Simulation summary

Sc3 Y1 Zn8 in P3m1, trigonal by r²SCAN => plasma energy ħω_p 3.02 eV, root-mean-square Fermi velocity 2.87 ×10⁵ m/s, resistivity–mean free path product (ρλ) 17.1 ×10⁻¹⁶ Ω m², minimum plasma frequency 2.47 eV, ħω_p (max) 3.25 eV, electrical resistivity times electron mean free path (ρ·λ) for transport along the best axis 15.5 ×10⁻¹⁶ Ω m²
YHfPd2 in R-3m by r²SCAN => electronic density of states N(E_F) with SO coupling 0.72 per eV per atom
Fr2 Ga3 in I4/mmm, tetragonal by r²SCAN => average volume per atom 34.3 Å3/atom
Ca1 Cu1 Si1 in P63/mmc, hexagonal by r²SCAN => shear elastic modulus 32.9 GPa, E 85.1 GPa, transverse contraction ratio 0.29, volumetric mass density 3.63 g/cm3, K 64.5 GPa, universal elastic anisotropy index 0.48